Simulation summary

When a Mo atom (bonded to 2 O and 2 Cl, and to Pd of the surface) of intact adsorbed MoO2Cl2 on clean Pd(111) surface (coverage 0.95 per nm²) is calculated with r²SCAN+rVV10 (remark: at best metastable, as a reacted form is lower), the length of the shortest molybdenum–oxygen bond is 1.69 Å, the Mo-O bond length (max) is 1.73 Å, the length of the shortest molybdenum–chlorine bond is 2.43 Å, the Mo-Cl bond length (max) is 2.46 Å, the Mo–Pd(surf) bond length is 2.52 Å and the height h above the top non-H atom of the adsorbate-free slab is 2.4 Å.